Calculated properties

We ran HSE06 (partly with r2SCAN force constants) + T-matrix and Boltzmann transport on an As dopant on a Si site in beta-trisilicon tetranitride (P63/m, #176) (defect charge -3, off-center As resembling an interstitial next to a vacancy, scattering by free carriers excluded, 1e20 defects per cm³, mean over crystal directions) (remark: the same calculation in r2SCAN missed its lab check on dopants that give free carriers; the defect's scattering is probably a little low; this method makes the pure crystal's conductivity far too high) and found that its excess thermal resistivity at 300 K is 11 m K/kW.